AgIn(SeO4)2 (R-3); r²SCAN (remark: has imaginary modes; without LO-TO splitting); maximum zone-center phonon frequency (no LO-TO splitting): 952 cm^-1
Cs3CdH5 (I4/mcm); r²SCAN (remark: without LO-TO splitting); maximum zone-center phonon frequency (no LO-TO splitting): 1393 cm^-1
CuV3O8 (Cm); PBEsol+U (remark: without LO-TO splitting); maximum zone-center phonon frequency (no LO-TO splitting): 1029 cm^-1
YCuO3 (Pbcm); r²SCAN (remark: without LO-TO splitting); maximum zone-center phonon frequency (no LO-TO splitting): 711 cm^-1